Relaxed structures from a DFT study of Fe on Zr's site in HfZrO4 (P-1)

They can include metastable forms and reference structures, such as a clean host or a free molecule. Learned potentials proposed many of the starting structures, and made any amorphous part.

A periodic cell (FeHf12O48Zr11, charge +1, net moment 5 μB), relaxed in HSE06:
72
Lattice="-6.0065 5.1987 -5.2178 -6.0416 -5.2094 -5.2139 -3.3502 0.0228 10.493" pbc="T T T"
O -8.606 -0.802 -7.048
Fe -10.336 -0.02 -6.811
Hf -7.404 -2.378 -6.304
O -9.111 1.614 -6.129
O -10.928 -1.205 -5.354
O -6.299 -3.908 -5.088
O -6.266 1.276 -5.105
O -11.423 1.367 -4.969
O -8.111 3.462 -4.462
O -8.122 -1.712 -4.43
Hf -9.837 -2.801 -4.108
Hf -4.777 -2.754 -4.112
Hf -9.861 2.403 -4.047
Zr -12.039 -0.179 -3.672
Zr -6.944 -0.209 -3.677
O -8.642 0.895 -3.417
O -10.484 -1.33 -2.71
O -5.368 -1.336 -2.695
O -5.313 3.85 -2.729
O -5.813 1.348 -2.479
O -5.7 -3.904 -2.45
O -10.921 1.358 -2.404
O -12.797 -0.883 -1.767
O -7.665 -0.898 -1.801
O -2.56 -0.95 -1.812
O -7.654 4.305 -1.832
Zr -14.494 0.233 -1.453
Zr -9.345 0.217 -1.477
Zr -4.25 0.226 -1.5
Hf -6.455 2.836 -1.067
Hf -6.439 -2.423 -1.042
O -8.163 1.73 -0.761
O -3.062 1.743 -0.804
O -8.162 -3.508 -0.741
O -10.026 -1.269 -0.083
O -4.877 -1.269 -0.094
O -5.363 1.288 0.144
O -10.463 1.273 0.186
O -7.239 -1.678 0.809
O -7.194 3.524 0.813
O -12.327 -1.732 0.862
Hf -8.929 -2.815 1.128
Hf -8.896 2.407 1.129
Zr -11.094 -0.236 1.543
Zr -0.912 -0.224 1.524
Zr -6.04 -0.211 1.552
O -12.897 0.867 1.639
O -2.592 0.917 1.832
O -7.736 -4.261 1.919
O -7.727 0.907 1.871
O -4.46 -1.328 2.536
O -9.609 -1.336 2.551
O -9.562 3.879 2.554
O -10.075 -3.848 2.8
O -10.044 1.363 2.78
O -4.91 1.357 2.765
O -6.789 -0.916 3.442
Zr -3.34 0.241 3.731
Zr -8.467 0.237 3.756
Hf -5.565 -2.364 4.212
Hf -5.569 2.834 4.164
Hf -10.628 2.867 4.173
O -7.28 1.725 4.483
O -7.246 -3.536 4.59
O -9.152 -1.25 5.162
O -4.01 -1.259 5.155
O -9.121 3.961 5.161
O -4.454 1.278 5.38
O -6.353 -1.682 6.072
Hf -8.014 2.392 6.37
Zr -5.142 -0.2 6.792
O -6.844 0.9 7.105

A periodic cell (FeHf12O48Zr11, net moment 6 μB), relaxed in HSE06 with forces of up to 0.15 eV/Å left:
72
Lattice="-6.0065 5.1987 -5.2178 -6.0416 -5.2094 -5.2139 -3.3502 0.0228 10.493" pbc="T T T"
O -8.648 -0.882 -6.969
Fe -10.345 0.287 -6.749
Hf -7.292 -2.462 -6.264
Hf -7.378 2.78 -6.299
O -9.093 1.642 -6.022
O -10.935 -1.205 -5.329
O -6.271 -3.936 -5.094
O -6.251 1.26 -5.096
O -11.433 1.322 -5.043
O -8.087 -1.725 -4.424
O -8.104 3.459 -4.427
Hf -9.83 -2.778 -4.128
Hf -9.823 2.358 -4.123
Zr -12.029 -0.2 -3.691
Zr -6.907 -0.224 -3.68
O -8.619 0.879 -3.384
O -5.332 -1.355 -2.71
O -10.466 -1.341 -2.704
O -5.333 3.852 -2.72
O -5.834 -3.877 -2.466
O -10.928 1.344 -2.451
O -5.8 1.347 -2.474
O -12.77 -0.877 -1.755
O -7.645 -0.885 -1.793
O -2.524 -0.887 -1.8
O -7.659 4.32 -1.809
Zr -14.477 0.198 -1.471
Zr -9.338 0.231 -1.49
Zr -4.235 0.222 -1.513
Hf -6.459 -2.406 -1.059
Hf -6.422 2.863 -1.07
O -8.21 -3.467 -0.766
O -8.157 1.735 -0.766
O -3.043 1.783 -0.845
O -4.906 -1.252 -0.101
O -10.039 -1.249 -0.076
O -5.34 1.297 0.135
O -10.485 1.29 0.156
O -7.24 -1.696 0.832
O -7.195 3.499 0.825
O -12.334 -1.724 0.913
Hf -8.94 -2.81 1.13
Hf -8.9 2.407 1.113
Zr -11.164 -0.16 1.534
Zr -6.024 -0.209 1.54
Zr -0.892 -0.231 1.54
O -2.618 0.897 1.798
O -7.759 -4.316 1.85
O -12.882 0.876 1.886
O -7.747 0.897 1.86
O -4.468 -1.34 2.507
O -9.571 3.844 2.538
O -9.659 -1.342 2.569
O -10.056 -3.874 2.789
O -10.077 1.32 2.79
O -4.924 1.362 2.76
O -6.771 -0.87 3.448
Zr -3.347 0.238 3.713
Zr -8.466 0.244 3.761
Hf -5.583 -2.372 4.164
Hf -5.551 2.825 4.175
O -7.302 -3.474 4.478
O -7.282 1.755 4.476
O -4.012 -1.249 5.126
O -9.121 -1.252 5.163
O -9.132 3.944 5.159
O -4.473 1.289 5.384
O -6.31 -1.729 6.075
Hf -8.024 -2.82 6.394
Hf -8.037 2.411 6.377
Zr -5.135 -0.212 6.784
O -6.855 0.877 7.073

A periodic cell (FeHf12O48Zr11, charge -3, net moment 3 μB), relaxed in HSE06 with forces of up to 0.12 eV/Å left:
72
Lattice="-6.0065 5.1987 -5.2178 -6.0416 -5.2094 -5.2139 -3.3502 0.0228 10.493" pbc="T T T"
O -8.514 -0.914 -7.069
Fe -10.212 0.192 -6.784
Hf -7.38 -2.364 -6.324
Hf -7.405 2.804 -6.303
O -9.101 1.8 -6.029
O -10.935 -1.295 -5.276
O -6.267 -3.946 -5.143
O -11.479 1.343 -5.062
O -6.264 1.273 -5.103
O -8.104 -1.745 -4.408
O -8.091 3.482 -4.399
Hf -9.835 2.36 -4.167
Hf -9.86 -2.784 -4.133
Zr -12.017 -0.181 -3.71
Zr -6.924 -0.23 -3.669
O -8.662 0.855 -3.433
O -5.393 3.807 -2.769
O -10.48 -1.36 -2.688
O -5.288 -1.343 -2.739
O -5.893 -3.821 -2.564
O -5.814 1.333 -2.484
O -11.07 1.358 -2.526
O -7.598 -0.856 -1.799
O -12.797 -0.844 -1.777
O -2.514 -0.835 -1.824
O -7.644 4.375 -1.78
Zr -14.516 0.243 -1.51
Zr -4.252 0.234 -1.524
Zr -9.398 0.274 -1.526
Hf -6.439 -2.42 -1.109
Hf -6.437 2.874 -1.068
O -8.236 -3.421 -0.82
O -3.059 1.741 -0.818
O -8.117 1.763 -0.746
O -10.062 -1.256 -0.053
O -4.906 -1.242 -0.121
O -5.361 1.272 0.129
O -10.495 1.314 0.157
O -12.385 -1.711 0.822
O -7.232 -1.703 0.815
O -7.218 3.516 0.829
Hf -8.952 -2.777 1.099
Hf -8.905 2.409 1.097
Zr -6.035 -0.216 1.52
Zr -0.868 -0.194 1.528
Zr -11.2 -0.193 1.574
O -7.816 -4.331 1.794
O -12.845 0.93 1.756
O -7.744 0.894 1.836
O -2.639 0.872 1.789
O -9.533 -1.321 2.536
O -4.463 -1.322 2.487
O -9.587 3.887 2.5
O -10.102 -3.814 2.746
O -4.942 1.369 2.739
O -10.044 1.369 2.777
O -6.749 -0.842 3.441
Zr -8.483 0.239 3.738
Zr -3.351 0.251 3.692
Hf -5.554 -2.384 4.136
Hf -5.573 2.865 4.153
O -7.324 -3.426 4.404
O -7.3 1.76 4.43
O -4.003 -1.235 5.106
O -9.131 3.962 5.12
O -9.156 -1.231 5.152
O -4.49 1.293 5.345
O -6.326 -1.688 6.036
Hf -8.049 -2.822 6.349
Hf -8.064 2.423 6.345
Zr -5.145 -0.195 6.753
O -6.862 0.912 7.05

A periodic cell (FeHf12O48Zr11, charge +4, net moment 2 μB), relaxed in DD-RSH-CAM with forces of up to 0.14 eV/Å left:
72
Lattice="-6.0065 5.1987 -5.2178 -6.0416 -5.2094 -5.2139 -3.3502 0.0228 10.493" pbc="T T T"
O -8.433 -0.911 -6.966
Fe -10.164 -0.369 -6.803
O -10.22 1.377 -5.879
O -10.926 -1.299 -5.305
O -6.277 -3.898 -5.088
O -6.218 1.33 -5.116
O -11.401 1.394 -5.049
O -8.129 3.412 -4.577
O -8.164 -1.679 -4.404
Hf -9.842 2.479 -3.988
Zr -12.055 -0.287 -3.626
Zr -6.853 -0.045 -3.643
O -8.617 0.923 -3.447
O -10.483 -1.368 -2.69
O -5.347 -1.297 -2.702
O -5.329 3.879 -2.743
O -5.999 -3.775 -2.618
O -5.764 1.359 -2.488
O -10.905 1.359 -2.439
O -2.526 -0.996 -1.858
O -7.679 -0.864 -1.87
O -7.691 4.239 -1.92
O -12.789 -0.933 -1.808
Zr -9.375 0.22 -1.495
Zr -4.172 0.207 -1.493
Zr -14.411 0.26 -1.47
Hf -6.495 -2.252 -1.054
Hf -6.495 2.806 -1.068
O -8.168 1.697 -0.763
O -8.113 -3.508 -0.737
O -3.013 1.702 -0.744
O -10.009 -1.266 -0.075
O -4.891 -1.242 -0.061
O -5.379 1.271 0.143
O -10.473 1.266 0.181
O -7.242 -1.634 0.771
O -7.222 3.525 0.766
O -12.356 -1.598 0.856
Hf -8.878 -2.828 1.111
Hf -3.895 2.322 1.128
Hf -8.909 2.404 1.099
Zr -0.966 -0.281 1.465
Zr -11.011 -0.246 1.559
Zr -6.059 -0.194 1.575
O -2.547 0.96 1.843
O -7.635 -4.242 1.905
O -7.744 0.937 1.908
O -12.915 0.893 2.004
O -9.547 -1.355 2.531
O -9.512 3.887 2.532
O -4.467 -1.304 2.552
O -9.998 -3.88 2.768
O -4.891 1.336 2.771
O -10.101 1.361 2.795
O -6.801 -0.916 3.437
Zr -3.304 0.247 3.748
Zr -8.441 0.243 3.757
Hf -10.657 -2.47 4.136
Hf -10.492 2.932 4.121
Hf -5.567 -2.366 4.197
Hf -5.526 2.819 4.191
O -7.229 1.715 4.525
O -7.249 -3.511 4.582
O -4.013 -1.253 5.146
O -9.095 3.995 5.139
O -9.192 -1.236 5.187
O -4.421 1.298 5.381
O -6.339 -1.68 6.057
Hf -8.095 -2.643 6.293
Hf -7.947 2.403 6.359
Zr -5.108 -0.198 6.774
O -6.776 0.943 7.137

A periodic cell (FeHf12O48Zr11, charge +3, net moment 3 μB), relaxed in DD-RSH-CAM with forces of up to 0.15 eV/Å left:
72
Lattice="-6.0065 5.1987 -5.2178 -6.0416 -5.2094 -5.2139 -3.3502 0.0228 10.493" pbc="T T T"
O -8.452 -0.926 -7.056
Fe -10.162 -0.37 -6.803
Hf -7.331 -2.445 -6.288
O -10.204 1.375 -5.868
O -10.943 -1.283 -5.315
O -6.245 -3.935 -5.076
O -6.246 1.293 -5.128
O -11.393 1.4 -5.048
O -8.132 3.402 -4.58
O -8.096 -1.705 -4.43
Hf -9.797 -2.815 -4.099
Hf -9.849 2.481 -3.979
Zr -6.958 -0.167 -3.699
Zr -12.063 -0.295 -3.629
O -8.635 0.952 -3.409
O -10.473 -1.335 -2.694
O -5.373 -1.306 -2.71
O -5.322 3.869 -2.749
O -5.997 -3.78 -2.597
O -5.769 1.354 -2.487
O -10.927 1.378 -2.436
O -2.538 -0.998 -1.854
O -7.682 4.223 -1.906
O -12.792 -0.938 -1.811
O -7.693 -0.844 -1.833
Zr -9.388 0.24 -1.49
Zr -4.206 0.222 -1.5
Zr -14.427 0.268 -1.459
Hf -6.477 2.784 -1.063
Hf -6.506 -2.24 -1.049
O -3.007 1.696 -0.761
O -8.116 -3.498 -0.732
O -8.166 1.698 -0.741
O -10.015 -1.27 -0.077
O -4.897 -1.229 -0.067
O -10.479 1.267 0.175
O -5.341 1.299 0.15
O -12.376 -1.613 0.835
O -7.228 -1.628 0.793
O -7.231 3.528 0.772
Hf -8.88 -2.82 1.13
Hf -8.917 2.405 1.102
Zr -11.027 -0.264 1.541
Zr -0.967 -0.298 1.47
Zr -6.029 -0.153 1.57
O -2.556 0.894 1.843
O -7.644 -4.245 1.905
O -7.729 0.952 1.903
O -12.917 0.906 1.998
O -9.543 -1.336 2.526
O -9.518 3.892 2.538
O -4.461 -1.29 2.552
O -9.999 -3.868 2.793
O -10.102 1.366 2.78
O -4.858 1.361 2.778
O -6.781 -0.891 3.437
Zr -8.443 0.242 3.744
Zr -3.296 0.247 3.748
Hf -10.504 2.921 4.118
Hf -5.575 -2.353 4.197
Hf -5.53 2.815 4.186
O -7.234 1.705 4.522
O -7.245 -3.505 4.571
O -4.015 -1.251 5.149
O -9.102 3.969 5.134
O -9.132 -1.245 5.153
O -4.418 1.3 5.396
O -6.333 -1.687 6.068
Hf -8.096 -2.652 6.303
Hf -7.978 2.369 6.356
Zr -5.107 -0.191 6.788
O -6.778 0.937 7.133

A periodic cell (FeHf12O48Zr11, charge +2, net moment 4 μB), relaxed in DD-RSH-CAM with forces of up to 0.25 eV/Å left:
72
Lattice="-6.0065 5.1987 -5.2178 -6.0416 -5.2094 -5.2139 -3.3502 0.0228 10.493" pbc="T T T"
O -8.554 -0.892 -7.098
Fe -10.289 -0.095 -6.919
Hf -7.396 -2.387 -6.307
O -9.221 1.582 -6.094
O -10.975 -1.089 -5.37
O -6.265 1.288 -5.112
O -6.272 -3.916 -5.038
O -11.55 1.427 -4.881
O -8.11 3.487 -4.48
O -8.125 -1.689 -4.443
Hf -9.802 -2.813 -4.094
Hf -4.771 -2.724 -4.122
Hf -9.808 2.489 -4.015
Zr -6.957 -0.18 -3.705
Zr -12.088 -0.283 -3.61
O -8.65 0.935 -3.43
O -5.317 3.855 -2.755
O -10.498 -1.345 -2.701
O -5.403 -1.307 -2.725
O -5.798 1.358 -2.479
O -5.668 -3.883 -2.37
O -10.931 1.377 -2.425
O -2.581 -0.985 -1.836
O -12.825 -0.943 -1.784
O -7.702 -0.873 -1.839
O -7.665 4.29 -1.846
Zr -9.374 0.241 -1.493
Zr -4.236 0.236 -1.506
Zr -14.488 0.24 -1.429
Hf -6.506 -2.342 -1.113
Hf -6.467 2.836 -1.07
O -8.164 1.721 -0.765
O -3.04 1.714 -0.761
O -8.165 -3.503 -0.746
O -10.016 -1.28 -0.089
O -4.887 -1.276 -0.113
O -10.456 1.256 0.173
O -5.341 1.314 0.151
O -12.354 -1.673 0.821
O -7.202 -1.703 0.785
O -7.215 3.494 0.802
Hf -8.899 -2.837 1.131
Hf -8.918 2.39 1.121
Zr -11.041 -0.277 1.54
Zr -6.039 -0.192 1.549
Zr -0.906 -0.211 1.537
O -12.821 0.916 1.76
O -7.71 -4.272 1.938
O -7.726 0.902 1.873
O -2.571 0.933 1.862
O -9.565 -1.353 2.528
O -4.453 -1.302 2.532
O -9.581 3.867 2.549
O -10.047 -3.868 2.82
O -10.04 1.343 2.781
O -4.893 1.341 2.776
O -6.791 -0.932 3.408
Zr -3.337 0.234 3.747
Zr -8.451 0.227 3.753
Hf -5.594 -2.374 4.216
Hf -5.556 2.808 4.18
Hf -10.621 2.865 4.153
O -7.256 1.687 4.513
O -7.243 -3.569 4.628
O -9.145 3.96 5.144
O -9.156 -1.251 5.152
O -4.033 -1.27 5.153
O -4.436 1.277 5.401
O -6.377 -1.656 6.049
Hf -8.005 2.389 6.359
Zr -5.144 -0.204 6.798
O -6.815 0.934 7.136

A periodic cell (FeHf12O48Zr11, charge +1, net moment 3 μB), relaxed in DD-RSH-CAM with forces of up to 0.26 eV/Å left:
72
Lattice="-6.0065 5.1987 -5.2178 -6.0416 -5.2094 -5.2139 -3.3502 0.0228 10.493" pbc="T T T"
O -8.592 -0.867 -7.084
Fe -10.343 -0.062 -6.871
Hf -7.412 -2.38 -6.307
O -9.112 1.628 -6.127
O -10.949 -1.212 -5.377
O -6.284 -3.909 -5.067
O -6.258 1.281 -5.099
O -11.421 1.383 -4.943
O -8.12 3.48 -4.487
O -8.132 -1.696 -4.445
Hf -9.835 -2.798 -4.108
Hf -4.785 -2.74 -4.121
Hf -9.869 2.417 -4.038
Zr -12.042 -0.183 -3.686
Zr -6.957 -0.206 -3.675
O -8.637 0.917 -3.408
O -5.337 3.854 -2.753
O -10.499 -1.324 -2.723
O -5.38 -1.327 -2.707
O -5.793 1.348 -2.472
O -5.69 -3.899 -2.436
O -10.908 1.361 -2.39
O -7.675 4.283 -1.855
O -2.567 -0.967 -1.836
O -12.816 -0.907 -1.805
O -7.68 -0.914 -1.823
Zr -14.48 0.245 -1.451
Zr -9.344 0.217 -1.48
Zr -4.242 0.224 -1.496
Hf -6.468 2.831 -1.068
Hf -6.437 -2.425 -1.042
O -3.042 1.706 -0.767
O -8.148 -3.53 -0.719
O -8.154 1.705 -0.74
O -10.036 -1.277 -0.092
O -4.886 -1.266 -0.101
O -10.451 1.264 0.199
O -5.354 1.291 0.15
O -12.355 -1.675 0.82
O -7.252 -1.656 0.787
O -7.216 3.542 0.786
Hf -8.914 -2.823 1.128
Hf -8.898 2.404 1.127
Zr -6.046 -0.209 1.547
Zr -0.936 -0.22 1.517
Zr -11.061 -0.261 1.555
O -12.84 0.905 1.763
O -7.713 -4.239 1.939
O -7.711 0.93 1.898
O -2.587 0.933 1.859
O -9.59 -1.339 2.542
O -4.48 -1.321 2.531
O -9.573 3.883 2.541
O -10.056 -3.854 2.807
O -10.028 1.359 2.793
O -4.899 1.356 2.773
O -6.803 -0.933 3.426
Zr -3.341 0.241 3.736
Zr -8.459 0.238 3.763
Hf -5.585 -2.374 4.22
Hf -5.575 2.841 4.154
Hf -10.617 2.878 4.165
O -7.262 1.706 4.509
O -7.239 -3.57 4.634
O -4.033 -1.265 5.146
O -9.13 3.965 5.146
O -9.165 -1.252 5.16
O -4.442 1.279 5.391
O -6.374 -1.668 6.059
Hf -8.01 2.393 6.365
Zr -5.148 -0.201 6.792
O -6.821 0.931 7.131

A periodic cell (FeHf12O48Zr11, charge +1, net moment 5 μB), relaxed in DD-RSH-CAM with forces of up to 0.19 eV/Å left:
72
Lattice="-6.0065 5.1987 -5.2178 -6.0416 -5.2094 -5.2139 -3.3502 0.0228 10.493" pbc="T T T"
O -8.609 -0.832 -7.081
Fe -10.336 -0.049 -6.808
Hf -7.417 -2.375 -6.31
O -9.115 1.574 -6.116
O -10.951 -1.221 -5.353
O -6.294 -3.903 -5.076
O -6.256 1.286 -5.096
O -11.417 1.375 -4.95
O -8.124 3.477 -4.486
O -8.137 -1.691 -4.449
Hf -9.833 -2.803 -4.104
Hf -4.786 -2.737 -4.128
Hf -9.867 2.41 -4.034
Zr -12.045 -0.185 -3.675
Zr -6.954 -0.205 -3.676
O -8.633 0.916 -3.4
O -10.498 -1.329 -2.717
O -5.386 -1.33 -2.707
O -5.331 3.851 -2.736
O -5.796 1.342 -2.47
O -5.661 -3.905 -2.439
O -10.908 1.356 -2.392
O -7.67 4.284 -1.853
O -2.57 -0.968 -1.837
O -12.812 -0.904 -1.793
O -7.681 -0.916 -1.824
Zr -14.482 0.245 -1.45
Zr -9.343 0.217 -1.478
Zr -4.242 0.224 -1.498
Hf -6.463 2.831 -1.064
Hf -6.438 -2.425 -1.044
O -3.051 1.719 -0.778
O -8.144 -3.535 -0.72
O -8.152 1.706 -0.739
O -10.031 -1.277 -0.09
O -4.887 -1.272 -0.103
O -10.451 1.265 0.195
O -5.352 1.287 0.155
O -12.344 -1.693 0.831
O -7.25 -1.661 0.783
O -7.218 3.542 0.791
Hf -8.917 -2.825 1.127
Hf -8.898 2.406 1.128
Zr -11.069 -0.256 1.545
Zr -6.049 -0.211 1.548
Zr -0.919 -0.224 1.523
O -12.833 0.931 1.674
O -7.72 -4.247 1.936
O -7.714 0.927 1.893
O -2.578 0.932 1.858
O -9.606 -1.339 2.54
O -4.48 -1.326 2.53
O -9.576 3.884 2.547
O -10.061 -3.849 2.804
O -10.027 1.359 2.792
O -4.896 1.353 2.775
O -6.804 -0.929 3.419
Zr -3.337 0.239 3.736
Zr -8.457 0.243 3.761
Hf -5.584 -2.369 4.215
Hf -5.572 2.836 4.158
Hf -10.622 2.877 4.167
O -7.265 1.709 4.506
O -7.243 -3.554 4.616
O -4.029 -1.265 5.145
O -9.169 -1.249 5.156
O -9.131 3.967 5.151
O -4.441 1.279 5.388
O -6.379 -1.644 6.043
Hf -8.009 2.395 6.372
Zr -5.147 -0.2 6.789
O -6.826 0.927 7.128

A periodic cell (FeHf12O48Zr11, net moment 4 μB), relaxed in DD-RSH-CAM with forces of up to 0.17 eV/Å left:
72
Lattice="-6.0065 5.1987 -5.2178 -6.0416 -5.2094 -5.2139 -3.3502 0.0228 10.493" pbc="T T T"
O -8.669 -0.919 -6.992
Fe -10.347 0.284 -6.764
Hf -7.286 -2.481 -6.26
Hf -7.403 2.773 -6.298
O -9.098 1.647 -5.993
O -10.949 -1.186 -5.351
O -6.252 -3.938 -5.081
O -6.24 1.259 -5.088
O -11.433 1.334 -5.034
O -8.098 -1.701 -4.454
O -8.115 3.483 -4.442
Hf -9.819 -2.784 -4.126
Hf -9.818 2.359 -4.13
Zr -12.031 -0.196 -3.697
Zr -6.912 -0.226 -3.684
O -8.602 0.9 -3.363
O -5.346 -1.351 -2.718
O -10.48 -1.34 -2.721
O -5.335 3.869 -2.725
O -5.812 -3.881 -2.451
O -5.784 1.35 -2.47
O -10.914 1.34 -2.443
O -12.784 -0.903 -1.78
O -7.661 -0.904 -1.819
O -2.538 -0.899 -1.824
O -7.671 4.305 -1.83
Zr -14.47 0.186 -1.467
Zr -9.331 0.234 -1.495
Zr -4.229 0.226 -1.513
Hf -6.462 -2.402 -1.057
Hf -6.423 2.864 -1.07
O -3.023 1.751 -0.814
O -8.197 -3.486 -0.744
O -8.144 1.718 -0.746
O -10.051 -1.249 -0.092
O -4.925 -1.24 -0.108
O -5.329 1.309 0.146
O -10.47 1.294 0.163
O -7.258 -1.672 0.812
O -7.205 3.52 0.802
O -12.344 -1.701 0.897
Hf -8.935 -2.812 1.132
Hf -8.893 2.407 1.115
Zr -11.159 -0.155 1.521
Zr -6.029 -0.207 1.54
Zr -0.895 -0.23 1.54
O -2.6 0.921 1.826
O -7.743 -4.296 1.876
O -12.863 0.887 1.916
O -7.735 0.918 1.885
O -4.486 -1.333 2.499
O -9.585 3.843 2.525
O -9.681 -1.344 2.56
O -10.038 -3.884 2.801
O -10.075 1.306 2.802
O -4.91 1.356 2.775
O -6.791 -0.893 3.425
Zr -3.343 0.237 3.718
Zr -8.467 0.241 3.763
Hf -5.589 -2.373 4.16
Hf -5.556 2.822 4.174
O -7.285 -3.505 4.505
O -7.272 1.733 4.498
O -4.025 -1.25 5.117
O -9.131 -1.259 5.153
O -9.144 3.936 5.151
O -4.461 1.29 5.395
O -6.319 -1.713 6.055
Hf -8.012 -2.823 6.4
Hf -8.033 2.414 6.373
Zr -5.141 -0.212 6.786
O -6.841 0.897 7.092

A periodic cell (FeHf12O48Zr11, charge +3, atomic moments summing to 1.1 μB), relaxed in HSE06 with forces of up to 0.30 eV/Å left:
72
Lattice="-6.0065 5.1987 -5.2178 -6.0416 -5.2094 -5.2139 -3.3502 0.0228 10.493" pbc="T T T"
O -8.811 -0.954 -7.013
Fe -10.448 -0.027 -7.05
Hf -7.289 -2.48 -6.253
O -10.026 1.322 -5.794
O -11.047 -1.06 -5.536
O -6.262 -3.888 -5.069
O -6.247 1.293 -5.122
O -11.26 1.447 -5.022
O -8.102 3.428 -4.568
O -8.15 -1.63 -4.529
Hf -9.784 -2.815 -4.126
Hf -9.776 2.511 -3.932
Zr -12.04 -0.24 -3.682
Zr -6.921 -0.195 -3.69
O -8.58 0.981 -3.363
O -10.46 -1.332 -2.787
O -5.283 3.843 -2.796
O -5.365 -1.404 -2.693
O -5.765 1.344 -2.486
O -5.842 -4.034 -2.389
O -10.913 1.392 -2.421
O -7.685 -0.926 -1.853
O -7.699 4.216 -1.915
O -2.514 -0.997 -1.838
O -12.745 -0.91 -1.801
Zr -9.356 0.234 -1.498
Zr -4.201 0.206 -1.496
Zr -14.403 0.261 -1.47
Hf -6.477 -2.335 -1.068
Hf -6.468 2.816 -1.098
O -2.976 1.685 -0.781
O -8.113 -3.521 -0.709
O -8.145 1.694 -0.73
O -10.03 -1.266 -0.092
O -4.894 -1.222 -0.064
O -5.32 1.365 0.142
O -10.475 1.286 0.183
O -7.24 -1.655 0.778
O -7.19 3.503 0.786
O -12.344 -1.687 0.897
Hf -8.916 -2.798 1.123
Hf -8.891 2.4 1.106
Zr -11.132 -0.166 1.526
Zr -0.93 -0.225 1.501
Zr -6.036 -0.167 1.551
O -2.575 0.947 1.835
O -7.648 -4.222 1.883
O -7.759 0.915 1.888
O -12.94 0.87 2.051
O -9.486 3.87 2.54
O -9.715 -1.321 2.581
O -4.457 -1.276 2.564
O -9.992 -3.863 2.79
O -10.119 1.356 2.815
O -4.885 1.373 2.781
O -6.798 -0.921 3.426
Zr -8.464 0.226 3.766
Zr -3.321 0.249 3.753
Hf -10.494 2.927 4.14
Hf -5.586 -2.358 4.208
Hf -5.531 2.815 4.167
O -7.239 1.727 4.494
O -7.225 -3.528 4.594
O -9.081 3.985 5.137
O -9.113 -1.268 5.18
O -4.009 -1.259 5.153
O -4.428 1.305 5.394
O -6.325 -1.725 6.085
Hf -8.03 -2.783 6.409
Hf -7.966 2.347 6.35
Zr -5.104 -0.218 6.79
O -6.808 0.882 7.1

A periodic cell (FeHf12O48Zr11, charge +2), relaxed in HSE06 with forces of up to 0.19 eV/Å left:
72
Lattice="-6.0065 5.1987 -5.2178 -6.0416 -5.2094 -5.2139 -3.3502 0.0228 10.493" pbc="T T T"
O -8.741 -0.868 -6.989
Fe -10.299 -0.105 -7.028
Hf -7.335 -2.411 -6.267
O -10.056 1.357 -5.843
O -10.966 -1.153 -5.462
O -6.257 -3.879 -5.09
O -6.244 1.313 -5.122
O -11.262 1.427 -5.018
O -8.089 3.423 -4.562
O -8.118 -1.693 -4.454
Hf -9.8 -2.804 -4.134
Hf -9.762 2.504 -3.95
Zr -12.022 -0.255 -3.679
Zr -6.915 -0.204 -3.701
O -8.59 0.958 -3.387
O -10.454 -1.336 -2.751
O -5.261 3.85 -2.769
O -5.349 -1.391 -2.709
O -5.765 1.352 -2.493
O -5.834 -4.006 -2.426
O -10.902 1.387 -2.418
O -7.671 4.233 -1.899
O -2.511 -0.989 -1.841
O -12.758 -0.91 -1.817
O -7.652 -0.905 -1.835
Zr -9.34 0.234 -1.485
Zr -4.2 0.215 -1.502
Zr -14.414 0.288 -1.486
Hf -6.452 -2.357 -1.097
Hf -6.434 2.83 -1.088
O -2.993 1.707 -0.789
O -8.116 -3.508 -0.734
O -8.137 1.708 -0.741
O -10.019 -1.268 -0.098
O -4.879 -1.239 -0.078
O -5.33 1.328 0.135
O -10.469 1.29 0.185
O -12.344 -1.689 0.838
O -7.225 -1.672 0.771
O -7.191 3.515 0.781
Hf -8.915 -2.787 1.114
Hf -8.89 2.399 1.103
Zr -11.168 -0.17 1.546
Zr -6.032 -0.185 1.538
Zr -0.887 -0.183 1.519
O -2.587 0.918 1.816
O -7.647 -4.22 1.868
O -7.741 0.921 1.872
O -12.894 0.89 2.002
O -9.489 3.895 2.533
O -9.699 -1.309 2.563
O -4.447 -1.288 2.556
O -10.001 -3.831 2.786
O -10.079 1.391 2.802
O -4.885 1.371 2.766
O -6.794 -0.923 3.413
Zr -3.312 0.254 3.738
Zr -8.467 0.23 3.755
Hf -10.485 2.942 4.145
Hf -5.579 -2.354 4.206
Hf -5.531 2.828 4.162
O -7.239 1.717 4.49
O -7.222 -3.517 4.575
O -4.002 -1.256 5.147
O -9.069 3.998 5.138
O -9.136 -1.242 5.162
O -4.424 1.306 5.383
O -6.33 -1.702 6.069
Hf -7.962 2.362 6.346
Hf -8.024 -2.814 6.417
Zr -5.106 -0.209 6.781
O -6.799 0.904 7.102
